Task: estimate the DFT (r2SCAN) result for Cu2NiIn [P4/mmm].
Answer: density 9.348 g/cm³, mean distance to the nearest neighbour 2.619 Å, lattice constant a 3.704 Å, lattice constant c 3.893 Å and mean distance from the In site to its 12 nearest neighbours 2.664 Å